DFT results

When Na11Zr24N36 in Pmmm, No. 47 is calculated with DFT-r2SCAN, the volumetric mass density is 5.54 g/cm3, the energy relative to the most stable decomposition products is 58 meV per atom, the cohesive energy (E_coh) is 6.07 eV per atom and the DOS(EF) is 0.16 per eV per atom. We ran DFT-HSE06 on Na2BiInS4 in P2/c, No. 13 and found that its theoretical band gap is 2.52 eV. When MnTiO4 in P21/c, No. 14 is calculated with r2SCAN+U, the volumetric mass density is 4.68 g/cm3 and the energy relative to the most stable decomposition products is 18 meV per atom. When Nb4O9(O2) in P1, No. 1 is calculated with DFT-r2SCAN, the energy relative to the most stable decomposition products is 108 meV per atom. We ran DFT-r2SCAN on a neutral O-site vacancy in InSiAsO6 in P-31c, No. 163 and found that its vacancy-induced change in total magnetic moment is 0.00 μB. We ran DFT-r2SCAN on LaZr2CN2 in P-3m1, No. 164 and found that its G-modulus is 135 GPa and its Young's modulus E is 332 GPa. When Y2BiN in P4/nmm, No. 129 is calculated with DFT-r2SCAN, the G-modulus is 27 GPa and the Young's modulus E is 74 GPa. We ran r2SCAN+rVV10 on the Pb6La2HfSn2Te13(1-30) surface in P-1, No. 2 and found that its valence band maximum below the vacuum level is 4.79 eV. We ran DFT-r2SCAN on Sc2HfTiIr4 in Pm, No. 6 and found that its magnetization M is 0.00 μB/atom. We ran DFT-r2SCAN on the (203) surface of CoPdPt2 in P4/mmm and found that its surface energy per unit area is 1.82 J m-2. We ran r2SCAN+U+rVV10 on cupric nitrate (Cu(NO3)2) in R-3, No. 148 and found that its formation energy from the elements is -0.44 eV per atom. In experiments on Cu(NO3)2 (phase not stated), the formation enthalpy is -73.4 kcal/mol (298 K). We ran DFT-r2SCAN on BaPtGa in P-6m2, No. 187 and found that its volumetric mass density is 8.34 g/cm3, its energy relative to the most stable decomposition products is 90 meV per atom, its cohesive energy (E_coh) is 4.35 eV per atom and its DOS(EF) is 0.68 per eV per atom. We ran DFT-r2SCAN on the Li2Rh2ZnAl2Si(112) surface in P-4m2, No. 115 and found that its vacuum work function is 4.24 eV. We ran DFT-r2SCAN on Nb4Al in Fmmm and found that its theoretical band gap is 0.00 eV. We ran DFT-r2SCAN on RbCaAgSnO4 in P21/m and found that its formation energy from the elements is -1.85 eV per atom. We ran DFT-r2SCAN on the OsIr(0001) surface in P-3m1, No. 164 and found that its E_ads(O) from r2SCAN is 0.93 eV, its E_ads(N) from r2SCAN is 0.15 eV and its r2SCAN-calculated ΔΔE_ads(N − O) is -0.79 eV.